Sr₂MoO₄ in No. 71 by r2SCAN+U -> lowest zone-center optical mode frequency found in either magnetic configuration 98 cm-1, Γ-point spin-phonon shift 49 cm-1
tungsten(III) chloride in No. 193 by r2SCAN+U+rVV10 -> lowest zone-center optical mode frequency found in either magnetic configuration 78 cm-1, Γ-point spin-phonon shift 74 cm-1